In-Ga-Zn oxide (amorphous, 3:2:1 metal atomic ratio), O atom (bonded to 3 In and 1 Ga; 2.80 Å from the defect) at an O vacancy holding one H (charge +1; as H on metal; the missing O was bonded to 2 In and 2 Ga; nearest metals Ga at 1.8 Å, Ga at 2.1 Å, In at 2.5 Å, In at 2.6 Å and In at 3.6 Å) by HSE06 on r2SCAN geometries (remark: such values missed their lab check; a learned potential made the glass; the sign means little, as η is near 1) => quadrupole coupling C_Q of ¹⁷O -1.72 MHz